compound	space group	case	theory	remark	result
Al<sub>4</sub>GaAs<sub>2</sub>Sb<sub>3</sub>	R3m, no. 160	P<sub>Sb</sub> defect (next to 3 Al and 1 Ga), 1-in-12 replacement	B1WC	-	calculated max. energy gap near E<sub>F</sub> 1.151 eV; calculated highest occupied to lowest unoccupied eigenvalue gap 1.151 eV
MnAg<sub>2</sub>MgO<sub>4</sub>	P2/m, no. 10	v<sub>Mn</sub><sup>0</sup> defect, supercell of 32 atoms	r²SCAN	-	mean outward displacement of first-shell atoms from the defect site 0.352 Å; largest host-atom relaxation distance 0.400 Å
GaMnGe	P4/nmm, no. 129	-	PBEsol+DMFT	-	long-time d-shell moment in the paramagnet (maximum over sites) 2.438 μB; maximum short-time (τ = 0) d-shell moment 2.922 μB
(010) Cd<sub>4</sub>S<sub>3</sub>Te surface	Cm, no. 8	t<sub>film</sub> = 10.6 Å	BLYP	-	electron affinity χ 3.8 eV
(010) RuVO<sub>3</sub> surface	P-1, no. 2	t<sub>film</sub> = 8.5 Å	HSE06	doubtful: the run may have ended in a false, metastable or unconverged electronic or spin state	magnetic moment 0.3 μB/atom
SnW<sub>2</sub>Te<sub>4</sub>Se<sub>2</sub>	-	2D form	r²SCAN	-	calculated E<sub>gap</sub> 0.0 eV
Sc<sub>4</sub>GeN<sub>3</sub>	P6<sub>3</sub>/mmc, no. 194	Pb<sub>Ge</sub> defect, 1-in-6 replacement	r²SCAN	-	electronic density of states near the Fermi level (within about 0.4 eV) 0.190 states/eV per atom
MoCrC	P3m1	-	HSE06	-	electronic density of states near the Fermi level (within about 0.2 eV) 0.457 states/eV per atom; avg. Fermi velocity v<sub>F</sub> 5.881 10⁵ m/s
YPt2Cu2	I4/mmm	neutral Pt-on-Cu antisite, 25-atom cell	HSE06	-	electronic density of states near the Fermi level (within about 0.4 eV) 0.222 states/eV per atom
La4InTe3	I4/mmm	Pb substituting for In, 1 in 4	PBEsol	-	electronic density of states near the Fermi level (within about 0.4 eV) 0.517 states/eV per atom
Zn<sub>2</sub>CdMgO<sub>4</sub>	I-4, no. 82	v<sub>Mg</sub><sup>0</sup> defect, supercell of 32 atoms	PBEsol+SOC	-	net spin magnetisation per cell 1.999 μB; highest spin moment of any atom 0.358 μB; maximum magnitude of the site-projected orbital moment 0.004 μB
UPS	P4/nmm, no. 129	As<sub>S</sub> defect, 1-in-8 replacement	LDA	-	electronic density of states near the Fermi level (within about 0.4 eV) 1.714 states/eV per atom; spin polarization around the Fermi energy 48.19 %; net spin magnetisation per cell 13.33 μB; highest spin moment of any atom 1.510 μB
Zn<sub>3</sub>Pd<sub>2</sub>PtMg<sub>3</sub>	P-62m, no. 189	Sn<sub>Zn</sub> defect, 1-in-9 replacement	r2SCAN+SOC	-	electronic density of states near the Fermi level (within about 0.4 eV) 0.334 states/eV per atom
V2RuIrRh8	C2/m	-	PBEsol	-	longitudinal sound velocity v<sub>l</sub> (polycrystalline) 6.461 km/s; transverse acoustic velocity v<sub>T</sub> in polycrystalline form 3.707 km/s; Debye temperature derived from elastic moduli 516.5 K
rocksalt CsCl	-	-	PBEsol	-	ω<sub>max</sub>(Γ) of the simulation cell 105.9 cm⁻¹
(110) La<sub>5</sub>As<sub>4</sub>S surface	I4/mmm, no. 139	t<sub>film</sub> = 6.1 Å	r²SCAN	-	WF 2.6 eV
(100) IrY<sub>3</sub>O surface	Cmcm, no. 63	t<sub>film</sub> = 7.3 Å	PBEsol	-	electronic density of states near the Fermi level (within about 0.2 eV) 0.678 states/eV per atom
SnF3	Fm-3m	(001) surface, 13.0 Å film	HSEsol	-	calculated direct band gap 4.502 eV
Sr3CaZn2	P4/mmm	(110) surface, 10.9 Å film	HSE12s	doubtful: it includes the strain energy of another functional's geometry	surface energy γ 0.5 J/m^2
(100) Ti<sub>2</sub>HfN surface	Cmmm, no. 65	t<sub>film</sub> = 9.1 Å	r2SCAN+SOC	-	electronic density of states near the Fermi level (within about 0.2 eV) 0.745 states/eV per atom
(11-20) Ra<sub>2</sub>AsI surface	R-3m, no. 166	t<sub>film</sub> = 4.9 Å	r2SCAN+D3(BJ)-ATM	-	calculated direct band gap 1.333 eV
Zn<sub>2</sub>AuMg<sub>3</sub>	P4/mmm, no. 123	-	BEEF-vdW	-	cell volume per atom 18 Å³ per atom
AuKC<sub>2</sub>	P4/mmm, no. 123	C<sub>Au</sub><sup>0</sup> defect, supercell of 32 atoms	r²SCAN	-	net spin magnetisation per cell 1 μB; highest spin moment of any atom 0.161 μB
Heusler ScPd2In	Fm-3m	(110) surface, 6.9 Å film	HSE06	-	WF 4.2 eV